Calculated properties

According to DFT-HSE06, hexagonal TaRbS3 in P6_3mc has a calculated electronic band gap of 0.81 eV.
At the DFT-r2SCAN level, rhombohedral UBi6O12 in R-3 shows a net spin moment of 0.00 Bohr magnetons per atom.